First-principles data

formula, symmetry, method, states at the Fermi level per eV per atom of its element (Y 4d), states at the Fermi level per eV per atom of its element (Tl 6s), states at the Fermi level per eV per atom of its element (Tl 6p)
Li2YTl, Fm-3m, r2SCAN meta-GGA, 0.65, 0.002, 0.056